{"formula": "Zr3Ti2Zn", "sg": "P4/mmm", "case": "(110) surface, 4.3 Å film", "xc": "DFT-HSE06", "DOS within ~0.2 eV of E_F [states/eV per atom]": 0.703}